{"formula": "one Cs atom on free-standing monolayer 1H-MoS2 with O in place of one S of the upper face", "case": "where it lands from below", "xc": "r2SCAN+rVV10", "remark": "the spin state depends on the k-mesh", "Hirshfeld moment of Cs [μB]": 0.00, "net spin moment [μB]": 1}